DFT results

| formula | symmetry | theory | remark | energy of mixing from PdNi2Si2 and PdPt2Si2 in the P4/mbm structure [meV/atom] |
|---|---|---|---|---|
| Pd2Ni3PtSi4 | Amm2 | DFT-LDA | doubtful: it includes the strain energy of another functional's geometry | 21.04 |